Computed values

Calculations on orthorhombic Ba2FeGaO5 (space group Ima2, orthorhombic) with PBE+U yield a calculated gap between filled and empty bands at the mesh's k-points, which can be wider than the band gap (0 if under 0.1 eV) of 2.24 eV.
Calculations on orthorhombic Li2ZnNiF7 (space group Ima2, orthorhombic) with DFT-r2SCAN yield a calculated gap between filled and empty bands at the mesh's k-points, which can be wider than the band gap (0 if under 0.1 eV) of 0.59 eV.